Simulation summary

PBEsol on HSE06 geometries run on C (Fd-3m), Be on C's site next to Be on C's site, charge 0, spin 1, about C3v symmetry, nucleus: C with 4 C at 1.54 to 1.55 Å, 2.46 Å from the atom with the most spin, mean of 3 alike finished: isotropic ¹³C hyperfine coupling constant = 4.48 MHz, ¹³C anisotropic hyperfine parameter b (A∥ = a + 2b) = 1.55 MHz, local spin population from Voronoi analysis = 0.021 electrons
PBEsol on HSE06 geometries run on 4H-silicon carbide (P6₃mc, #186), complex formed by silicon-site scandium and silicon-site scandium, 4H polytype, charge -1, spin 1/2, on the quasi-cubic site of Si and the quasi-cubic site of Si, about C1 symmetry, nucleus: C with 4 Si at 1.89 to 1.92 Å, 3.02 Å from the atom with the most spin finished: isotropic ¹³C hyperfine coupling constant = 5.33 MHz, ¹³C anisotropic hyperfine parameter b (A∥ = a + 2b) = 2.93 MHz, local spin population from Voronoi analysis = 0.026 electrons